gold dialuminide (AuAl2) (No. 225)
functional: PBEsol on rescaled r²SCAN geometries
remark: not checked against measurements
area-normalized bulk ballistic conductance G_bal/A along [110] at 300 K: 0.717 ×10¹⁵ S/m²

platinum dialuminide (PtAl2) (No. 225)
functional: DFT-r2SCAN
remark: not checked against measurements
area-normalized bulk ballistic conductance G_bal/A along [1-10] at 300 K: 0.890 ×10¹⁵ S/m²

intermetallic Cu3Al (No. 59), with the a axis shorter than b
functional: PBEsol on rescaled r²SCAN geometries
remark: not checked against measurements
area-normalized bulk ballistic conductance G_bal/A along [100] at 300 K: 1.06 ×10¹⁵ S/m²

OsAl (Pm-3m)
functional: PBEsol on rescaled r²SCAN geometries
remark: not checked against measurements
area-normalized bulk ballistic conductance G_bal/A along [10-1] at 300 K: 1.37 ×10¹⁵ S/m²

ditantalum silicide (Ta2Si) (No. 140)
functional: PBEsol + non-self-consistent spin-orbit coupling on rescaled r²SCAN geometries
remark: not checked against measurements
area-normalized bulk ballistic conductance G_bal/A along [110] at 300 K: 0.260 ×10¹⁵ S/m²

intermetallic Al2Sc (No. 227)
functional: RPBE on rescaled r²SCAN geometries
remark: not checked against measurements
area-normalized bulk ballistic conductance G_bal/A along [1-21] at 300 K: 0.536 ×10¹⁵ S/m²

intermetallic ScAl (No. 221)
functional: DFT-r2SCAN
remark: not checked against measurements
area-normalized bulk ballistic conductance G_bal/A along [1-10] at 300 K: 0.387 ×10¹⁵ S/m²